RPBE//rev-vdW-DF2 gives the reaction Ru(acac)3* + H* → Ru(acac)2* + Hacac* on Ru(10-11) (Hacac: acetylacetone (enol), acac: acetylacetonate) (remark: this method puts whole depositions too far uphill; close to its periodic image, so may depend on the cell's size) a reaction energy with each species adsorbed separately of 0.31 eV.